Computed values

Ag4LaMg5 (#123), neutral lanthanum vacancy (VLa), 40-atom supercell, elemental reference states by DFT (PBEsol) → energy of formation 1.20 eV
Sr2Ag2PBi (11-20) (#156), 4.6-Å-thick slab by HSE06 hybrid DFT → ionization energy 3.56 eV
MgBa2P2 (#36) by DFT (PBEsol) → mean atomic volume 29.4 Å³ per atom
CoCu2Al4 (C2/m), Ni substituting for Cu, 1 in 10 by MACE-MPA-0 (machine-learned potential) → energy of substitution -0.73 eV
Al5PtNiCo2Ru (#38) by r2SCAN+rVV10 → mean density of states in a window of roughly ±0.4 eV centred on E_F 0.414 states/eV per atom
4H(b)-tantalum diselenide, gallium substituting for tantalum (GaTa) (site 2 of 2), 1-in-12 replacement by HSE06 hybrid DFT → mean density of states in a window of roughly ±0.4 eV centred on E_F 0.441 states/eV per atom
Sc4Pt2Ag (R-3m), (10-11) surface, 11.8 Å film by BEEF-vdW (remark: doubtful: it includes the strain energy of another functional's geometry) → E_surf 1.35 J m⁻²
Li2ReBr6 (P-31m), sheet, 1 layer by HSE06 hybrid DFT (remark: not the ground state) → conduction band minimum below the vacuum level 4.63 eV
Mo3S5Te, iodine substituting for sulfur (IS) (site 3 of 5) in a sheet, 1-in-15 replacement by HSE06 hybrid DFT (remark: doubtful) → ionization energy 4.62 eV
SrMgCu2Ga2 (P-3m1), (11-20) surface, 8.5 Å film by SG4 → calculated VBM–CBM gap 0.00 eV
CaPtP (Pmc21), (110) surface, 3.8 Å film by HISS → calculated VBM–CBM gap 1.04 eV
AlGa6N7 (#8), neutral gallium vacancy (VGa) (site 3 of 6), supercell size: 28 atoms by r2SCAN+rVV10 → calculated widest gap in the density of states around E_F 0.914 eV, calculated HOMO-LUMO gap 0.173 eV